Calculated properties

Q: What does r²SCAN+rVV10 give for Na3SbTe6Tm2 [#12]?
A: The electron eff. mass (19° off the (100) normal) is 0.76 m₀, the electron effective mass at 19° from the c axis is 1.1 m₀ and the electron effective mass along b is 1.1 m₀.

Task: estimate the r²SCAN result for Li2OS2Si [#36].
Answer: m_e*[100] 0.56 m₀, electron effective mass along c 1.1 m₀ and electron effective mass along b 1.6 m₀

Q: What does r²SCAN+rVV10 give for Br4Fr2Se [#139]?
A: The electron effective mass in the ab plane is 0.52 m₀.

Q: What does r²SCAN give for La3BS6 [Cmc21]?
A: The m_e*[100] is 0.69 m₀, the electron effective mass along b is 2.0 m₀ and the electron effective mass along c is 2.2 m₀.

Q: What does r²SCAN+U give for MnF3 [P-1]?
A: The electron m* at 6° relative to [1−10] is 0.89 m₀, the electron m* at 9° relative to [110] is 1.4 m₀ and the m_e* at 5° from the ab-plane normal is 2.0 m₀.

Q: What does r²SCAN+U+rVV10 give for CuCoBr4 [I-4]?
A: The electron effective mass in the ab plane is 8.7 m₀ and the electron effective mass along c is 6.7 m₀.

Task: estimate the r²SCAN result for K3CmO3 [#74].
Answer: electron effective mass along c 0.50 m₀, electron effective mass along b 0.60 m₀ and m_e*[100] 0.60 m₀

Task: estimate the r²SCAN result for C6Cd2N6Os [#162].
Answer: electron effective mass in the ab plane 0.69 m₀ and electron effective mass along c 0.82 m₀

Q: What does r²SCAN+U give for SrFe2(PO4)2 [P21/c]?
A: The electron effective mass along b is 23 m₀.

Q: What does r²SCAN give for Cs3F7Hg2 [#139]?
A: The electron effective mass in the ab plane is 0.48 m₀ and the electron effective mass along c is 0.80 m₀.

Task: estimate the r²SCAN+rVV10 result for Br4GaLa [#12].
Answer: m_e*[100] 1.1 m₀ and electron effective mass along b 2.1 m₀

Q: What does r²SCAN+rVV10 give for BaCuLaSe3 [#62]?
A: The electron effective mass along b is 0.46 m₀, the m_e*[100] is 1.0 m₀ and the electron effective mass along c is 1.6 m₀.

Q: What does r²SCAN+rVV10 give for Br9CaMg2Rb3 [#164]?
A: The electron effective mass in the ab plane is 0.33 m₀ and the electron effective mass along c is 0.38 m₀.

Q: What does r²SCAN+rVV10 give for EuFr2H4 [#139]?
A: The electron effective mass in the ab plane is 0.38 m₀.

Task: estimate the r²SCAN result for BaF5Ga [#4].
Answer: conduction-band effective mass at 3° from the a axis 0.54 m₀, m_e* at 3° from the ab-plane normal 0.57 m₀ and electron effective mass along b 0.58 m₀

Q: What does r²SCAN+rVV10 give for BrCl4In5 [#87]?
A: The electron effective mass in the ab plane is 0.35 m₀ and the electron effective mass along c is 1.2 m₀.